Relaxed structures from a DFT study of an O vacancy near the interface of Al2O3 on In0.5Ga0.5As(110)

They can include metastable forms and reference structures, such as a clean host or a free molecule. Learned potentials proposed many of the starting structures, and made any amorphous part.

A periodic cell (Al60As54Ga30H4In24O89, charge +2), relaxed in r2SCAN:
261
Lattice="11.849 0 0 0 12.4576 0 0.4713 -0.3127 30.4117" pbc="T T T"
As 7.371 8.266 0.149
As 1.652 8.198 0.188
As 1.928 4.105 0.251
As 1.647 12.377 0.285
As 7.849 4.147 0.417
Ga 3.255 6.305 0.511
Ga 9.077 1.898 0.616
Ga 8.909 6.455 0.608
Ga 8.949 10.035 0.704
Ga 2.778 10.258 0.805
As 7.733 12.274 0.775
Ga 2.891 1.936 0.853
H 8.55 12.294 2.052
In 0.177 4.101 2.333
In 6.152 4.129 2.483
As 10.442 6.193 2.514
In 0.296 8.198 2.452
In 6.112 8.196 2.463
In 0.181 12.314 2.492
As 10.49 1.983 2.599
As 4.506 2.064 2.643
As 4.493 6.144 2.615
As 4.418 10.212 2.614
As 10.453 10.207 2.626
In 5.88 12.336 2.709
As 1.697 4.065 4.523
As 7.673 4.049 4.615
Ga 9.044 6.129 4.622
As 1.742 8.169 4.636
As 7.651 8.19 4.591
As 1.73 12.34 4.62
Ga 3.059 1.993 4.69
Ga 9.012 1.967 4.655
Ga 3.123 6.109 4.663
Ga 3.075 10.252 4.707
Ga 9.015 10.257 4.663
As 7.627 12.339 4.677
In 0.108 4.024 6.64
As 10.362 1.943 6.728
As 4.431 1.961 6.748
In 6.059 4.022 6.71
As 4.447 6.085 6.731
As 10.363 6.098 6.709
In 0.107 8.173 6.695
In 6.048 8.162 6.689
As 4.455 10.247 6.745
As 10.369 10.258 6.717
In 0.117 12.334 6.699
In 6.036 12.34 6.774
Ga 3.035 1.945 8.812
Ga 8.993 1.932 8.822
As 1.665 4.01 8.763
As 7.631 4.003 8.811
Ga 3.044 6.08 8.773
Ga 8.993 6.083 8.794
As 1.682 8.159 8.792
As 7.635 8.158 8.778
Ga 3.054 10.232 8.797
Ga 8.989 10.243 8.775
As 1.692 12.313 8.792
As 7.625 12.318 8.846
As 4.427 6.063 10.812
As 4.434 10.209 10.847
As 10.325 10.227 10.846
As 4.394 1.918 10.889
As 10.322 1.911 10.925
In 6.007 3.974 10.882
In 11.93 3.98 10.874
As 10.334 6.062 10.887
In 6.024 8.133 10.855
In 11.936 8.151 10.887
In 5.994 12.315 10.913
In 11.939 12.302 10.877
Ga 8.867 10.248 12.843
As 1.719 3.984 12.939
Ga 8.897 6.018 12.918
Ga 3.067 6.058 12.853
Ga 3.107 10.198 12.923
As 1.741 12.264 12.935
Ga 3.074 1.907 12.995
Ga 8.932 1.888 13.009
As 7.534 3.955 13.018
As 1.694 8.133 12.98
As 7.57 8.117 12.974
As 7.509 12.308 13.044
In 11.68 8.103 14.849
As 10.236 10.223 14.846
In 11.88 12.24 14.893
As 10.434 1.909 15.021
In 12.008 3.967 15.033
As 10.282 5.944 14.966
As 4.353 6.053 14.952
As 4.444 10.211 15.015
As 4.404 1.885 15.145
In 5.991 8.102 15.091
In 5.969 3.967 15.162
In 6.144 -0.138 15.348
Ga 2.599 6.217 16.649
Ga 2.772 9.96 16.798
Ga 8.916 10.26 16.912
Ga 2.806 1.921 17.027
As 7.885 3.759 17.027
Ga 8.949 5.966 17.04
As 1.611 12.18 17.029
As 1.086 8.084 17.116
As 7.587 8.031 17.216
Ga 9.563 1.712 17.346
As 1.46 4.108 17.325
As 7.766 -0.075 17.438
H 3.659 9.505 18.076
O 3.602 6.662 18.216
O 10.375 10.055 18.24
H 7.142 3.827 18.348
O 10.716 2.879 18.503
O 9.959 5.606 18.85
O 3.401 1.514 18.933
O 10.493 0.537 18.992
O 4.982 4.146 19.139
Al 11.298 4.473 19.095
Al 11.048 11.403 19.159
Al 2.135 0.199 19.349
Al 3.967 8.037 19.288
Al 3.845 5.419 19.413
Al 0.79 7.605 19.649
O 5.32 9.149 19.566
Al 7.105 8.5 19.659
Al 9.77 9.201 19.698
O 8.087 9.946 19.655
O 0.803 11.255 19.883
Al 11.153 1.881 19.958
Al 4.016 2.799 19.99
O 8.844 7.74 19.971
O 2.36 8.499 20.037
O 6.308 11.656 20.104
O 2.77 4.251 20.23
O 3.277 11.328 20.18
O 1.099 1.453 20.259
O 0.704 5.925 20.26
Al 9.008 6.075 20.273
O 5.925 2.377 20.448
Al 6.255 4.09 20.386
O 4.584 6.7 20.402
Al 4.93 10.674 20.372
O 7.352 5.461 20.521
O 11.415 8.652 20.454
Al 1.986 10.151 20.538
O 10.107 10.815 20.728
Al 8.114 11.272 20.746
Al 6.303 0.756 20.816
O 10.966 3.716 20.782
O 8.047 0.609 21.119
Al 1.642 4.906 21.437
O 6.747 8.012 21.425
Al 5.908 6.429 21.575
O 10.667 1.275 21.675
O 3.536 2.285 21.68
Al 1.843 1.975 21.75
Al 11.333 10.035 21.844
O 5.42 4.609 21.884
O 9.823 5.933 21.908
O 5.168 0.468 22.088
O 1.319 9.946 22.146
O 4.978 10.227 22.122
Al 9.011 1.475 22.24
Al 10.257 4.239 22.34
O 7.754 10.553 22.38
O 1.094 3.402 22.454
O 8.771 3.202 22.65
Al 6.467 9.309 22.571
O 2.662 5.538 22.726
Al 10.576 7.249 22.898
Al 11.471 0.48 23.028
O 1.41 0.732 22.983
Al 4.771 2.03 23.023
O 10.537 8.967 23.009
O 5.181 6.673 23.16
O 11.157 11.286 23.241
Al 4.348 5.085 23.338
O 12.164 6.618 23.327
Al 4.719 11.647 23.253
O 8.968 0.462 23.696
Al 2.009 9.659 23.736
O 6.42 2.012 23.879
O 2.864 8.152 23.903
Al 7.941 11.434 23.94
O 11.103 4.309 24.035
Al 0.477 3 24.117
Al 7.563 3.348 24.115
O 4.238 3.478 24.084
Al 2.005 6.566 24.051
O 4.005 0.815 24.178
O 6.135 8.793 24.206
O 3.252 10.875 24.154
O 6.234 11.751 24.184
O 11.187 1.619 24.351
Al 4.535 7.694 24.422
Al 2.279 0.787 24.547
O 9.934 6.97 24.547
Al 10.755 10.068 24.518
O 6.882 4.798 24.662
Al 11.313 5.865 24.948
O 0.71 9.671 24.897
O 8.894 10.306 24.894
O 1.946 2.483 25.029
O 3.658 6.019 24.971
Al 9.483 1.299 25.219
Al 5.984 0.712 25.292
O 8.773 2.923 25.339
O 1.073 6.245 25.624
Al 3.677 2.941 25.673
O 7.726 0.486 25.945
Al 6.548 8.56 25.92
Al 3.317 11.125 25.952
O 2.068 -0.066 26.055
O 7.497 7.055 26.118
O 4.818 8.214 26.15
Al 9.244 7.092 26.166
O 5.012 1.891 26.341
Al 6.847 5.358 26.298
O 10.79 10.343 26.315
O 4.92 11.589 26.325
O 10.39 5.777 26.601
Al 3.818 5.674 26.722
Al 9.006 10.155 26.734
O 10.14 1.46 26.833
O 2.528 9.802 26.826
Al 0.655 9.954 26.751
O 7.142 9.904 26.891
O 3.034 4.037 26.963
Al 8.979 3.087 27.113
O 5.404 5.442 27.153
Al 1.23 6.778 27.331
O 9.44 8.434 27.279
O 7.796 4.393 27.469
O 2.949 7.016 27.537
Al 3.738 8.649 27.529
O 12.171 8.281 27.593
Al 7.929 0.377 27.718
Al 5.766 10.81 27.682
Al 1.767 0.367 27.88
O 0.496 11.507 27.935
O 9.099 11.514 27.942
O 0.99 2.069 27.954
Al 4.991 1.296 28.087
O 0.793 5.188 28.089
Al 11.101 1.918 28.21
O 8.04 2.04 28.223
O 10.39 3.558 28.216
Al 10.869 5.236 28.229
O 6.292 -0.053 28.303
O 3.391 0.728 28.287
Al 1.832 3.677 28.276
O 4.748 9.667 28.483
Al 10.657 8.286 28.6
Al 6.985 3.396 28.838
Al 10.73 11.522 28.774
O 5.457 2.66 29.023
O 10.492 6.608 29.26
O 10.695 0.765 29.47
O 10.601 9.847 29.471
H 4.758 5.951 29.749

A periodic cell (Al60As54Ga30H4In24O89), relaxed in r2SCAN:
261
Lattice="11.849 0 0 0 12.4576 0 0.4713 -0.3127 30.4117" pbc="T T T"
As 1.611 4.148 0.169
As 1.632 8.243 0.175
As 7.385 8.253 0.169
As 1.641 0.007 0.296
As 7.816 4.138 0.436
Ga 3.083 6.186 0.493
Ga 9.083 1.905 0.657
Ga 8.912 6.437 0.661
Ga 8.954 10.025 0.725
Ga 2.733 10.317 0.798
As 7.743 12.28 0.801
Ga 2.752 2.135 0.871
H 8.545 12.291 2.086
In 0.243 4.134 2.396
In 0.284 8.223 2.43
In 6.121 4.173 2.509
In 6.069 8.216 2.456
In 0.185 12.368 2.488
As 10.497 2.037 2.639
As 4.46 2.127 2.623
As 4.44 6.174 2.58
As 10.449 6.201 2.563
As 10.462 10.249 2.638
As 4.412 10.264 2.588
In 5.849 12.407 2.691
As 1.711 4.123 4.606
As 7.676 4.112 4.623
Ga 9.045 6.194 4.635
As 1.752 8.223 4.614
As 7.643 8.248 4.579
As 1.743 12.402 4.621
Ga 9.011 2.021 4.652
Ga 3.079 2.059 4.701
Ga 3.14 6.162 4.664
Ga 3.084 10.31 4.681
Ga 9.006 10.319 4.653
As 7.611 12.405 4.665
In 0.137 -0.047 6.692
As 10.376 2.018 6.722
In 0.122 4.1 6.688
In 6.077 4.099 6.718
As 4.473 6.165 6.733
As 10.378 6.176 6.721
In 6.07 8.24 6.688
In 0.124 8.25 6.67
As 4.474 10.322 6.716
As 10.38 10.335 6.704
In 6.056 -0.045 6.777
As 4.458 2.033 6.76
As 1.724 -0.05 8.781
As 7.66 -0.046 8.84
Ga 3.076 2.037 8.826
Ga 9.027 2.025 8.811
As 1.705 4.104 8.788
As 7.662 4.095 8.811
Ga 3.077 6.177 8.773
Ga 9.025 6.175 8.806
As 1.712 8.255 8.759
As 7.668 8.251 8.773
Ga 3.087 10.326 8.761
Ga 9.023 10.335 8.775
As 4.463 6.167 10.814
In 6.061 8.236 10.846
As 4.484 10.324 10.789
As 10.368 10.334 10.84
In 6.043 -0.032 10.912
In 11.981 -0.047 10.869
As 4.44 2.029 10.906
As 10.373 2.027 10.897
In 6.058 4.092 10.893
In 11.985 4.09 10.896
As 10.386 6.171 10.89
In 11.98 8.259 10.858
Ga 8.92 10.357 12.847
As 1.766 -0.085 12.929
Ga 3.118 6.175 12.869
As 1.764 8.259 12.908
Ga 3.164 10.324 12.856
As 7.593 -0.01 13.017
Ga 3.118 2.007 13.017
Ga 8.986 2.034 12.97
As 1.771 4.094 12.957
As 7.611 4.113 13.014
Ga 9.002 6.175 12.959
As 7.62 8.233 12.952
In 11.858 -0.108 14.867
In 11.95 8.331 14.942
As 10.269 10.296 14.857
As 4.576 10.396 14.873
As 10.459 2.052 14.975
In 12.047 4.104 15.044
As 4.384 6.169 14.98
As 10.438 6.176 14.997
In 6.006 8.221 15.039
In 6.004 4.088 15.127
As 4.454 1.999 15.16
In 6.236 -0.004 15.312
Ga 2.617 6.465 16.686
Ga 3.027 10.329 16.741
As 1.604 -0.081 16.933
Ga 8.924 10.279 16.923
Ga 2.799 2.037 17.021
As 7.923 3.85 16.986
Ga 9.025 6.038 17.008
As 7.578 8.074 17.167
As 1.389 8.498 17.151
Ga 9.584 1.797 17.295
As 1.505 4.268 17.326
As 7.815 -0.006 17.444
H 3.996 10.457 17.985
H 7.173 3.985 18.297
O 3.592 6.636 18.325
O 10.332 9.991 18.287
O 10.814 2.818 18.456
O 3.398 1.444 18.908
O 9.98 5.546 18.857
O 10.454 0.484 19.056
O 4.984 4.052 19.141
Al 11.342 4.435 19.092
Al 10.979 11.347 19.207
Al 2.098 0.143 19.298
Al 3.794 5.275 19.394
Al 3.863 7.838 19.579
Al 7.04 8.436 19.611
O 5.162 9.018 19.573
Al 9.74 9.1 19.722
O 8.047 9.867 19.683
O 0.785 11.182 19.741
O 8.766 7.656 19.881
Al 11.156 1.822 19.97
Al 4.019 2.675 20
O 6.262 11.553 20.071
O 2.776 4.078 20.234
O 1.096 1.367 20.282
Al 9.003 6.021 20.253
Al 4.85 10.602 20.326
O 3.194 11.273 20.253
O 5.926 2.286 20.432
Al 6.246 4.003 20.398
O 0.707 5.694 20.408
O 2.296 8.358 20.352
O 7.352 5.376 20.536
O 4.523 6.488 20.522
Al 1.88 10.102 20.537
O 10.926 3.604 20.746
O 11.286 8.539 20.665
Al 6.302 0.659 20.768
O 10.065 10.742 20.767
Al 8.096 11.189 20.767
Al 0.784 7.389 20.889
O 8.033 0.514 21.119
O 6.696 7.938 21.386
Al 1.664 4.616 21.494
Al 5.94 6.312 21.605
O 10.66 1.199 21.71
O 3.533 2.142 21.686
Al 1.839 1.797 21.811
O 5.452 4.491 21.922
O 9.824 5.923 21.881
Al 11.177 9.959 21.975
O 5.216 0.393 22.08
O 4.97 10.166 22.1
Al 8.996 1.397 22.241
Al 10.186 4.184 22.25
O 1.183 9.963 22.156
O 7.755 10.472 22.397
O 1.126 3.218 22.546
Al 6.451 9.242 22.545
O 8.72 3.131 22.613
O 2.637 5.441 22.706
O 0.565 7.064 22.704
O 1.402 0.515 22.98
Al 4.811 1.956 23
Al 10.625 7.157 22.997
Al 11.454 0.432 23.088
O 5.202 6.589 23.174
O 10.415 8.882 23.173
Al 4.744 11.582 23.237
Al 4.332 5.02 23.343
O 11.036 11.244 23.31
O 8.934 0.422 23.721
Al 1.96 9.656 23.716
O 11.074 4.349 23.771
O 2.891 8.175 23.817
O 6.436 1.94 23.893
Al 1.971 6.613 23.901
O 4.264 3.403 24.043
Al 7.946 11.368 23.957
Al 7.569 3.284 24.117
O 3.21 10.877 24.135
O 4.072 0.733 24.176
O 6.135 8.731 24.183
O 6.243 11.668 24.186
Al 0.45 3.036 24.342
O 11.174 1.572 24.405
Al 4.525 7.645 24.403
Al 2.331 0.569 24.499
O 10.136 6.718 24.624
Al 10.71 10.028 24.601
O 6.895 4.737 24.661
O 3.597 6.027 24.906
O 0.689 9.662 24.91
O 2.045 2.24 25.021
O 8.855 10.255 24.962
Al 9.48 1.26 25.244
Al 5.988 0.633 25.29
Al 11.242 5.333 25.259
O 8.787 2.897 25.36
O 0.907 6.385 25.37
Al 3.722 2.783 25.591
Al 6.549 8.501 25.901
O 2.032 -0.225 26.026
O 7.709 0.435 25.966
Al 3.322 11.02 25.975
O 7.515 6.998 26.069
O 4.814 8.173 26.127
Al 9.266 7.012 26.154
Al 6.831 5.301 26.294
O 4.931 11.47 26.308
O 5.036 1.802 26.354
O 10.768 10.304 26.375
Al 3.761 5.596 26.64
O 2.964 3.989 26.687
O 10.177 5.599 26.737
O 2.519 9.701 26.822
Al 0.653 9.936 26.768
Al 8.98 10.083 26.794
O 10.05 1.39 26.895
Al 1.211 3.627 26.873
O 7.131 9.809 26.93
O 5.351 5.425 27.082
Al 1.178 6.796 27.124
Al 8.947 3.035 27.163
O 9.45 8.347 27.286
O 2.887 6.951 27.432
O 7.706 4.301 27.493
Al 3.728 8.554 27.523
O 12.149 8.255 27.569
Al 7.916 0.325 27.737
O 0.907 1.989 27.702
Al 5.752 10.726 27.698
Al 1.736 0.337 27.785
O 0.715 5.19 27.797
O 0.497 11.455 27.953
O 9.072 11.45 27.989
Al 4.951 1.207 28.102
O 3.373 0.556 28.21
Al 11.082 1.851 28.233
O 6.272 -0.132 28.31
O 8.004 1.979 28.278
O 10.374 3.485 28.298
Al 10.867 5.17 28.327
O 4.729 9.576 28.485
Al 10.673 8.231 28.62
Al 10.728 11.472 28.789
Al 6.927 3.316 28.872
O 5.404 2.567 29.054
O 10.546 6.571 29.328
O 10.715 0.704 29.5
O 10.597 9.796 29.483
H 4.628 5.873 29.759

A periodic cell (Al60As54Ga30H4In24O89, charge +2), relaxed in r2SCAN:
261
Lattice="11.849 0 0 0 12.4576 0 0.4713 -0.3127 30.4117" pbc="T T T"
As 1.671 8.257 0.133
As 7.386 8.265 0.14
As 1.913 4.168 0.205
As 1.687 12.438 0.254
As 7.861 4.147 0.429
Ga 3.266 6.36 0.462
Ga 9.084 1.888 0.628
Ga 8.907 6.453 0.64
Ga 8.962 10.024 0.709
Ga 2.83 10.304 0.728
Ga 2.93 2.015 0.798
As 7.747 12.271 0.78
H 8.56 12.289 2.059
In 0.194 4.14 2.327
In 0.324 8.24 2.411
In 6.164 4.178 2.491
As 10.469 6.234 2.512
In 6.12 8.24 2.454
In 0.213 12.352 2.461
As 10.519 2.016 2.581
As 4.518 2.12 2.616
As 4.498 6.191 2.574
As 10.483 10.246 2.606
As 4.438 10.265 2.565
In 5.891 12.391 2.703
As 1.723 4.123 4.503
Ga 9.038 2.025 4.636
As 7.701 4.111 4.603
Ga 3.146 6.169 4.636
Ga 9.07 6.19 4.621
As 1.766 8.226 4.594
As 7.677 8.25 4.568
Ga 9.041 10.319 4.648
As 1.757 12.395 4.587
Ga 3.081 2.05 4.671
Ga 3.101 10.307 4.663
As 7.649 12.403 4.659
In 0.14 4.098 6.628
In 0.149 -0.053 6.674
As 4.46 2.032 6.723
As 10.397 2.016 6.692
In 6.084 4.095 6.698
As 4.477 6.159 6.699
As 10.395 6.171 6.696
In 0.136 8.247 6.661
In 6.08 8.234 6.672
As 4.488 10.319 6.692
As 10.396 10.331 6.697
In 6.065 -0.045 6.763
As 1.708 4.097 8.739
As 1.719 8.249 8.744
Ga 3.093 10.319 8.746
As 1.73 -0.059 8.759
As 7.662 -0.049 8.824
Ga 3.076 2.03 8.802
Ga 9.029 2.02 8.783
As 7.664 4.088 8.786
Ga 3.079 6.17 8.75
Ga 9.027 6.166 8.786
As 7.67 8.242 8.757
Ga 9.02 10.329 8.766
In 11.976 -0.062 10.847
As 4.458 6.158 10.793
In 6.057 8.225 10.835
In 11.974 8.253 10.842
As 4.484 10.314 10.777
As 10.358 10.323 10.833
In 6.038 -0.041 10.9
As 4.434 2.019 10.883
As 10.372 2.017 10.86
In 6.049 4.083 10.867
In 11.981 4.082 10.857
As 10.383 6.162 10.867
Ga 3.102 6.167 12.847
Ga 3.158 10.31 12.847
Ga 8.905 10.342 12.846
As 1.753 -0.102 12.912
Ga 8.971 2.022 12.923
As 1.762 4.083 12.928
Ga 8.99 6.162 12.934
As 7.606 8.217 12.949
As 1.754 8.25 12.893
As 7.581 -0.022 13.009
Ga 3.102 1.99 12.993
As 7.598 4.101 12.986
In 11.837 -0.129 14.845
As 10.453 2.042 14.911
In 11.948 8.316 14.934
As 10.256 10.272 14.863
As 4.562 10.375 14.877
In 12.036 4.099 15.014
As 4.35 6.153 14.972
As 10.426 6.169 14.976
In 5.989 8.198 15.039
As 4.434 1.97 15.143
In 5.961 4.07 15.075
In 6.228 -0.031 15.314
Ga 2.595 6.46 16.694
Ga 3.012 10.295 16.744
As 1.583 -0.113 16.922
As 7.876 3.868 16.935
Ga 8.928 10.242 16.94
Ga 2.778 2.006 17.002
Ga 8.996 6.044 16.97
Ga 9.463 1.835 17.157
As 7.554 8.061 17.19
As 1.361 8.479 17.164
As 1.471 4.239 17.327
As 7.813 -0.03 17.453
H 3.962 10.423 18.012
H 7.168 3.946 18.27
O 3.604 6.637 18.321
O 10.324 9.903 18.33
O 10.711 2.72 18.414
O 9.947 5.5 18.841
O 3.4 1.42 18.912
Al 11.252 4.323 18.982
O 10.416 0.383 19.124
O 5.028 4.043 19.145
Al 10.987 11.273 19.21
Al 2.105 0.103 19.262
Al 3.83 5.264 19.362
Al 3.863 7.824 19.593
Al 7.029 8.402 19.646
O 5.162 9.004 19.611
O 8.034 9.831 19.731
O 0.792 11.114 19.746
Al 9.715 9.057 19.779
Al 11.119 1.75 19.928
O 8.752 7.608 19.945
Al 4.048 2.658 19.976
O 6.262 11.55 20.108
O 1.078 1.305 20.244
O 2.813 4.062 20.192
Al 9.009 5.962 20.262
Al 4.85 10.594 20.345
O 3.202 11.284 20.279
Al 6.247 3.989 20.438
O 2.313 8.362 20.397
O 5.927 2.275 20.457
O 0.78 5.737 20.473
O 4.529 6.463 20.531
O 7.358 5.346 20.593
Al 1.911 10.103 20.575
O 10.916 3.58 20.699
Al 6.289 0.651 20.816
O 11.225 8.438 20.817
O 10.065 10.693 20.799
Al 8.087 11.182 20.779
Al 0.826 7.395 20.959
O 8.024 0.509 21.152
Al 1.731 4.629 21.441
O 6.68 7.924 21.434
Al 5.928 6.3 21.643
O 10.662 1.207 21.716
Al 1.858 1.762 21.727
O 3.535 2.17 21.691
O 9.877 5.869 21.901
O 5.447 4.469 21.973
Al 11.179 9.976 22.013
O 5.194 0.407 22.127
O 4.948 10.175 22.132
Al 9 1.401 22.245
O 1.184 9.957 22.186
Al 10.278 4.153 22.259
O 1.101 3.202 22.411
O 7.725 10.477 22.424
Al 6.424 9.242 22.572
O 8.791 3.143 22.651
O 2.629 5.394 22.752
O 0.555 7.069 22.798
Al 10.596 7.26 22.864
O 1.395 0.596 23.018
Al 4.784 1.983 23.032
Al 11.447 0.426 23.072
O 5.171 6.585 23.211
O 10.387 8.945 23.221
O 11.058 11.26 23.346
Al 4.717 11.592 23.272
Al 4.329 5.007 23.384
O 8.927 0.425 23.728
Al 1.949 9.648 23.755
O 6.432 1.978 23.897
O 11.223 4.29 23.939
Al 1.976 6.58 23.934
O 2.867 8.157 23.875
Al 7.916 11.382 23.965
Al 0.525 2.889 24.087
Al 7.584 3.309 24.109
O 4.234 3.413 24.125
O 4.027 0.776 24.213
O 6.093 8.746 24.219
O 3.191 10.878 24.17
O 6.217 11.701 24.234
O 11.174 1.587 24.377
Al 4.51 7.648 24.443
O 10.031 6.803 24.522
Al 2.299 0.661 24.564
Al 10.698 10.063 24.641
O 6.923 4.765 24.657
O 0.676 9.672 24.948
O 1.954 2.375 25.028
O 3.575 6 24.959
O 8.843 10.303 24.993
Al 11.148 5.593 25.123
Al 9.456 1.259 25.244
Al 5.994 0.699 25.293
O 8.801 2.912 25.351
O 0.911 6.253 25.421
Al 3.665 2.835 25.689
Al 6.508 8.525 25.938
O 7.708 0.486 25.984
Al 3.29 11.05 25.991
O 2.059 -0.13 26.101
O 7.484 7.023 26.071
Al 9.221 7.063 26.123
O 4.783 8.171 26.177
Al 6.842 5.314 26.291
O 5.038 1.847 26.366
O 10.754 10.31 26.42
O 4.886 11.491 26.369
Al 3.786 5.615 26.69
O 10.246 5.665 26.659
Al 0.638 9.925 26.8
Al 8.951 10.106 26.811
O 10.111 1.411 26.857
O 3.016 3.979 26.935
O 2.498 9.729 26.859
O 7.101 9.832 26.959
Al 8.948 3.034 27.143
O 5.379 5.431 27.103
Al 1.171 6.732 27.187
O 9.421 8.363 27.27
O 7.752 4.337 27.483
O 2.874 6.944 27.469
O 12.13 8.21 27.551
Al 3.695 8.576 27.573
Al 5.723 10.749 27.736
Al 7.895 0.34 27.756
Al 1.761 0.33 27.933
O 0.735 5.133 27.928
O 0.968 2.035 27.953
O 0.495 11.462 27.967
O 9.052 11.475 27.992
Al 4.997 1.269 28.109
Al 11.087 1.867 28.224
O 10.366 3.501 28.248
Al 1.808 3.64 28.243
O 6.26 -0.103 28.335
O 3.381 0.766 28.269
O 8.018 1.998 28.267
Al 10.835 5.176 28.286
O 4.7 9.602 28.539
Al 10.644 8.234 28.599
Al 10.712 11.479 28.773
Al 6.974 3.364 28.882
O 5.445 2.627 29.066
O 10.512 6.57 29.28
O 10.697 0.714 29.479
O 10.595 9.798 29.452
H 4.766 5.998 29.695
